First-principles data

With r²SCAN+D3(BJ), we obtain for Sn2PtS4Se2 [C2/m, monoclinic] a mean electron mass of 0.36 m_e. With r²SCAN+D3(BJ), we obtain for ordered InTe0.5Se0.5 [R3m, rhombohedral] a mean electron mass of 0.11 m_e. With PBE, we obtain for ordered AlP0.6As0.4 [R3m, rhombohedral] a mean electron mass of 0.32 m_e. Calculations on Hf2PtNiGe2 [R3m, rhombohedral] with PBE yield a mean electron mass of 0.81 m_e.